- Al-doped 4H-SiC (10^17.55 cm⁻³) grown at 1500 °C with an anion share of 0.8: our DFT code (r²SCAN) (remark: in holes, at the solubility limit) log10 of the doping limit in cm⁻³ 19.23
- ZnTe with P impurities at 10^18.3 cm⁻³, grown at 625 °C under conditions corresponding to 0.4 on a scale from anion-poor (0) to anion-rich (1): our DFT code (r²SCAN) (remark: in holes, at the solubility limit) log10 of the doping limit in cm⁻³ 19.70
- Al-doped Si with a doping level of 10^18 cm⁻³ and a growth temperature of 700 °C: VASP (PBEsol with hybrid band edges) (remark: in holes, at the solubility limit) log10 of the doping limit in cm⁻³ 18.14
- ZnTe with As impurities at 10^17.1 cm⁻³, grown at 700 °C under conditions corresponding to 0.5 on a scale from anion-poor (0) to anion-rich (1): VASP (PBEsol with hybrid band edges) (remark: in holes, at the solubility limit) log10 of the doping limit in cm⁻³ 18.28
- B-doped diamond (C) with N_B = 10^19.65 cm⁻³ and T_growth = 1700 °C: HSE (25% exact exchange, 33% in cubic BN) defect energies in mass action (remark: in holes, at the solubility limit) log10 of the doping limit in cm⁻³ 18.43
- WS2–MoS2 alloy (5% MoS2) doped with Nb to 10^20.6 cm⁻³ and grown at 1100 °C at anion share 0.87: VASP (PBEsol with hybrid band edges) (remark: in holes, at the solubility limit) log10 of the doping limit in cm⁻³ 20.55
- CdTe, doped with 10^17 cm⁻³ Na, grown at 700 °C with anion share 0.1: VASP (PBEsol) (remark: in holes, at the solubility limit) log10 of the doping limit in cm⁻³ 8.775
- Ta/Cl co-doped WS2 (Ta: 10^18 cm⁻³, Cl: 10^19.3 cm⁻³, growth temperature: 650 °C, anion share: 0.3): our DFT code (r²SCAN) (remark: in holes, at the solubility limit) log10 of the doping limit in cm⁻³ 0.6634
- Ge with 50% Si, doped with 10^20 cm⁻³ Ga, grown at 700 °C: VASP (PBEsol with hybrid band edges) (remark: in holes, at the solubility limit) log10 of the doping limit in cm⁻³ 19.88
- germanium doped with 10^20 gallium atoms/cm³ and 10^20.7 tin atoms/cm³ at a growth temperature of 900 °C: our DFT code (r²SCAN) (remark: in holes, at the solubility limit) log10 of the doping limit in cm⁻³ 20.95
- GaP with Be impurities at 10^19.8 cm⁻³, grown at 800 °C under conditions corresponding to 0.55 on a scale from anion-poor (0) to anion-rich (1): our DFT code (r²SCAN) (remark: in holes, at the solubility limit) log10 of the doping limit in cm⁻³ 19.84
- GaAs with Zn impurities at 10^18.5 cm⁻³, grown at 520 °C under conditions corresponding to 0.5 on a scale from anion-poor (0) to anion-rich (1): our DFT code (r²SCAN) (remark: in holes, at the solubility limit) log10 of the doping limit in cm⁻³ 20.22